bare ruthenium (10-10) facet, etch step XeF2(g) → F (on 1 Ru) + XeF (on 2 Ru) (XeF2 breaking its Xe-F bond), surface unit cell of 0.92 nm² / r²SCAN+rVV10 (remark: not checked against measurements; no saddle was found; r2SCAN+rVV10's magnetism here may be an artefact) / activation barrier relative to the initial state: 0.00 eV
H/Si(110) at a coverage of one H on every top-layer Si atom, etch step (*Si)(*SiH)2SiF + HF(g) + NH3(g) → (*SiH)2SiF2 + *SiH + NH3(g) (HF breaking the Si-Si back bond, with NH3 as the proton's relay), 1.25 nm² supercell / rev-vdW-DF2//r²SCAN+rVV10 (remark: r2SCAN+rVV10 missed its lab check on barriers; the saddle may be that of another motion) / forward barrier from the adsorbed state: 1.16 eV / ETS (relative to separated reactants): 0.21 eV / reverse barrier height measured from the adsorbed product state: 1.29 eV / overall activation energy (maximum energy rise from any state to any later state, desorption included): 1.16 eV